formula; space group; case; method; remark; result
gas-phase reaction Zn(OMe)2 + HF → ZnF(OMe) + MeOH; -; -; ωB97M-V//PBE0-D3(BJ); "not checked against measurements; the saddle lies below the separated products; the reactants first form a complex; the barrier from the reactants' complex may be much higher"; "activation enthalpy at 298 K (one step, from separated reactants) -50.6 kJ/mol; Gibbs energy of activation at 298 K and 1 bar (one step, from separated reactants) -9 kJ/mol; Gibbs energy of activation at 500 K and 1 bar (one step, from separated reactants) 20 kJ/mol; Gibbs energy of activation at 700 K and 1 bar (one step, from separated reactants) 50 kJ/mol"
bare m-ZrO₂(1̄11) with adsorbed CF₂; -; coverage 0.75 per nm², intact; r2SCAN+rVV10; "partly dissociated, with a bond stretched by over 18%; at best metastable, as a reacted form is lower in r2SCAN+rVV10; a bond of the surface opens"; "shortest bond from adsorbate C to surface Zr 2.42 Å; shortest bond from adsorbate F to surface Zr 2.33 Å; shortest bond from adsorbate C to surface O 1.36 Å; largest change in C-F bond length on adsorption 0.250 Å"
aqueous conversion of [Ti(C2H3O2)(OH)3(H2O)] (octahedral, singlet, ligand bound by 2 carboxyl O) to [Ti(C2H3O2)(OH)3(H2O)2] (octahedral, singlet, ligand bound by 1 carboxyl O); -; "balanced by liquid water; ligand, in any protonation state: acetate"; ωB97M-V/SMD//B3LYP-D4 with 12 explicit outer waters and a learned potential's vibrations; "not checked against measurements; unsure by about 10 kJ/mol"; standard Gibbs energy change at 25 °C 6.0 kJ/mol
tetragonal (P42/nmc) ZrO₂ with uncompensated O vacancies on 3.12% of the O sites; -; clamped to the polar phase's (001) plane at -2% biaxial strain, in its own lowest orientation, Zr32O62 cell; r2SCAN+rVV10; -; "density 6.196 g/cm³; effective polar phonon frequency 241 cm-1"
RhSi; P2₁3; nitrogen displaced off-center from the rhodium lattice site; DFT-r2SCAN; "not checked against measurements; a host atom left its site as it relaxed"; "formation energy relative to that of N's most stable site (extreme Rh-rich limit, where a native defect costs no energy) 2.10 eV; formation energy relative to that of N's most stable site (extreme Si-rich limit, where a native defect costs no energy) 0.00 eV; formation energy relative to that of N's most stable site (chemical potentials midway between their two extremes) 0.38 eV"
stack of α-In2Se3-type In2S3 (fourfold side down), α-In2Se3-type In2S3 (fourfold side down) and α-In2Se3-type In2S3 (fourfold side up) (bottom to top) in AbBcA BcCaB CbAaC stacking; -; sites lettered from the bottom, anions in capitals; DFT (LDA); not checked against measurements; lattice constant (fixed at the lone layer's) 3.824 Å
monoclinic HfO2; P21/c; Al on Hf's site next to a vacancy of O, charge +2, spin 1/2, on the O site with 3 Hf at a mean 2.08 Å, about C1 symmetry, nucleus: O with 1 Al at 1.85 Å and 2 Hf at 2.08 to 2.18 Å, 2.39 Å from the atom with the most spin; DFT-HSE06; -; net p spin on the atom (in its PAW sphere) 0.100 electrons
amorphous layers of HfO₂ and SiO₂ between TiN(001) contacts with 1.7 × 10¹⁴ cm⁻² of additional oxygen; -; "O atom (bonded to 4 Hf at 2.09 to 2.58 Å; 2.4 Å from the defect's centre; 4.0 Å into the amorphous HfO2 from the electrode's outer plane) at an O vacancy (4.5 Å into the amorphous HfO2 from the electrode's outer plane) in a stack"; PBEsol ΔSCF on r2SCAN geometries; "atoms' shifts narrowly missed their lab check; one small model of the interface; a lower structure may be missing; the oxide's binding energies are probably too high"; core-level O 1s binding energy (from the Fermi level, calibrated to one measured line) 531.30 eV
one extra Mo atom in organosilicate glass (SiCOH) with a 1:1 methyl:Si ratio; -; charge 0, mean over cells; DD-PBE0 on r2SCAN geometries; "not checked against measurements; the glass is a bond-switching model; charge or spin leaves the guest in some cells; an electronic state is unsure; a lower path may be missing"; barrier to migrate 10 Å from its lowest site 3.00 eV
Al₂MgO₄ spinel; -; F interstitial defect, with the pure elements as reservoirs; DFT-HSE06; "a lower state may be missing; the guest may have taken a host atom's site; not checked against measurements"; formation energy with Fermi level at valence band top (charge +1) -1.49 eV
wurtzite ZnO; P6₃mc; As-on-O substitution, neutral, 1 unpaired electron; DFT-PBEsol; -; "distance from As to Zn (the 2 nearest Zn) 2.30 Å; distance from As to Zn (the 3rd nearest Zn) 2.31 Å; distance from As to Zn (the 4th nearest Zn) 2.34 Å"
bare Mo(110); -; ordered monolayer of the phosphonic acid C10H6F17O3P (R-PO(OH)2 → RPO3* + H2, R = 1H,1H,2H,2H-perfluorodecyl), 2.38 molecules per nm², 1 per cell; optB88-vdW on rev-vdW-DF2 geometries; "not checked against measurements; noisy by about 0.05 eV"; work function of the uncoated surface 4.85 eV
Sc-doped wurtzite AlN with Sc on 33.3% of cation sites; -; (0001) film at -3% biaxial strain, one quasi-random Al32Sc16N48 cell, single domain; DFT-PBEsol; not checked against measurements; "elastic constant C11 319 GPa; elastic constant C12 165 GPa; elastic constant C13 137 GPa; elastic constant C33 271 GPa; elastic constant C44 73 GPa"
bare Cu(111); -; bis(tert-butylimido)bis(dimethylamido)molybdenum adsorbed, 1.48 nm² cell, gas at 10 Pa; transition-state theory on r2SCAN+rVV10; -; log10 of the equilibrium fractional coverage by the intact molecule, ignoring reactions (250 °C) -0.4
3R-MoS2; R3m; interstitial Si; DD-RSH-CAM; -; distance from the Si atom to its nearest neighbour, S (charge 0) 2.17 Å
CH₃CH on Si-terminated Mo₃Si(110); -; -; RPBE//rev-vdW-DF2; the same calculation in rev-vdW-DF2 missed its lab check; formation energy (against CH4(g) and H2(g)) 2.15 eV
B-doped wurtzite AlN with B on 8.33% of cation sites; -; stress-free, one quasi-random Al44B4N48 cell, single domain; DFT-r2SCAN; not checked against measurements; "elastic constant C11 422 GPa; elastic constant C12 141 GPa; elastic constant C13 111 GPa; elastic constant C33 394 GPa; elastic constant C44 128 GPa"
amorphous In-Zn mixed oxide with a molar In-to-Zn ratio of 5:1; -; "In atom (bonded to 6 O; 3.85 Å from the defect) at an O vacancy (charge +2; the missing O was bonded to 3 In and 1 Zn; nearest metals Zn at 2.5 Å, In at 2.6 Å, In at 2.7 Å, In at 2.7 Å and In at 3.0 Å)"; DFT-r2SCAN; "such values missed their lab check, which had only other elements; a learned potential made the glass"; "quadrupole coupling C_Q of ¹¹⁵In 220 MHz; field-gradient asymmetry η 0.59"
Br-substituted tetragonal WSi₂(112) (Si-terminated, one Si → Br, site depth 4.4 Å); -; -; rev-vdW-DF2; this method missed its lab check on pure metals; substitution energy (Br taken from gaseous HBr minus ½ H2, Si returned to solid Si) 3.86 eV
aqueous [Ir(OH)4(H2O)2]; -; octahedral, doublet; ωB97M-V/SMD//B3LYP-D4 with no outer waters; -; "intrinsic atomic orbital charge on Ir 1.67 e; mean intrinsic atomic orbital charge per hydroxide ligand -0.52 e; mean intrinsic atomic orbital charge per water ligand 0.19 e; intrinsic atomic orbital charge on the most positive H 0.445 e; spin population on Ir 0.72"
cubic ZnSe; -; Cu interstitial defect, with the pure elements as reservoirs; rev-vdW-DF2 with HSE06 band edges; "a lower state may be missing; not checked against measurements"; "formation energy with Fermi level in mid gap 1.33 eV; most stable charge with Fermi level in mid gap 1 e"
elementary step Ru(C₂H₅)* + O* → Ru(C₂H₄)* + OH* on Ru(101̄5); -; -; rev-vdW-DF2; this method missed its lab check; activation barrier from the separately adsorbed reactants 1.31 eV
a-SiO₂ with a surface OH coverage of 4.1 per nm²; -; "reaction [CHO2]* + Hf(NMe2)4 → NMe2* + [CHO2]Hf(NMe2)3 (Hf(NMe2)4 = tetrakis(dimethylamido)hafnium) at a full inhibitor layer of HCOOH (bound by HCOOH + OH* → CHO2* + H2O; 4.1 per nm²), 1.45 nm² cell, gas at 10 Pa"; transition-state theory on optB88-vdW//r2SCAN+rVV10; "not checked against measurements; an unconfirmed saddle; one patch of a glass that a learned potential made; the slab has a lower form; with estimated vibrations"; log10 of the rate constant of the reaction from the adsorbed state in s⁻¹ (250 °C) 1.8
surface reaction Ti(N(CH₃)₂)(NH)(ads) → Ti(NH)(ads) + N(CH₃)₂(ads) on TiN(100) with mixed N/Ti termination; -; -; harmonic transition-state theory on rev-vdW-DF2; "this method missed its lab check on barriers; an earlier saddle may be higher"; "log10 of the forward rate constant in s⁻¹ (200 °C) -4.3; log10 of the forward rate constant in s⁻¹ (300 °C) -1.2; log10 of the forward rate constant in s⁻¹ (400 °C) 0.9; log10 of the backward rate constant in s⁻¹ (300 °C, per site at unit coverages) 11.0"
B1 MgO; -; N–F complex (N_O–F_O), in its lowest form at each charge; DFT-HSE06; "the supercell may bias an open shell's anisotropy; not checked against measurements"; "lowest principal value of the elastic dipole (positive if it expands the crystal) (charge +1, Fermi level at the valence band top) 3.3 eV; middle principal value of the elastic dipole (positive if it expands the crystal) (charge +1, Fermi level at the valence band top) 4.8 eV; highest principal value of the elastic dipole (positive if it expands the crystal) (charge +1, Fermi level at the valence band top) 7.7 eV"
Σ51 (551)[1-10] symmetric tilt grain boundary in diamond-cubic Ge; -; -; DFT-PBEsol; not checked against measurements; work of separation 1.82 J/m²
InGaZnO₄ in a low-density amorphous state at 5.53 g/cm³; -; "In atom (bonded to 5 O; 3.28 Å from the defect) at an O vacancy holding one H (charge -1; as H on metal; the missing O was bonded to 2 In and 1 Zn; nearest metals Zn at 1.7 Å, In at 1.7 Å, In at 2.3 Å, Zn at 3.2 Å and In at 3.3 Å)"; LAK on r2SCAN geometries; "such values missed their lab check, which had only other elements; a learned potential made the glass; metals trap two of the electrons, and in HSE06 such forms are almost never as stable as charge +1"; quadrupole coupling C_Q of ¹¹⁵In -398 MHz
uncovered (111) face of iridium; -; "Cl atom (bonded to Mo, and to Ir of the surface; Cl-Mo 2.41 Å, Cl-surface Ir 2.39 Å; one of 2 alike) of intact adsorbed MoCl5, coverage 0.98 per nm²"; r2SCAN ΔSCF on r2SCAN+rVV10 geometries; "its lab check passed, but had no case like this; may be in another magnetic state"; core-level Cl 2p3/2 binding energy (from the Fermi level, calibrated to one measured line) 198.11 eV
P42/nmc tetragonal ZrO₂, In on 6.25% of cation sites, compensating O vacancies on 1.56% of O sites; -; clamped to the polar phase's (001) plane at -2% biaxial strain, in its own lowest orientation, one quasi-random Zr30In2O63 cell; r2SCAN+rVV10; -; "density 6.274 g/cm³; effective polar phonon frequency 241 cm-1"
the gas-phase dissociation MoO2(NEt2) → MoO2 + NEt2; -; -; r2SCAN-D4//ωB97X-D3(BJ); not checked against measurements; bond dissociation energy at 0 K 3.77 eV
perovskite compound SrHfO₃; -; (001) film at -3% biaxial strain, space group I4/mcm; r2SCAN+rVV10; not checked against measurements; "share of O in the valence band edge 0.93; share of Hf in the valence band edge 0.05; share of Hf in the conduction band edge 0.80; share of Sr in the conduction band edge 0.12; share of O in the conduction band edge 0.08"
diamond cubic Si; Fd-3m; Zn on Si's site next to interstitial F, charge +1, spin 1, about Cs symmetry, nucleus: Si with 4 Si at 2.36 to 2.37 Å, 3.69 Å from the atom with the most spin, mean of 6 alike; r2SCAN on HSE06 geometries; "the ground state is unsure; not fully relaxed; sensitive to the k-mesh; the isotropic part lacks core polarization"; "isotropic ²⁹Si hyperfine coupling a -5.17 MHz; axial ²⁹Si hyperfine coupling b (A∥ = a + 2b) -1.82 MHz"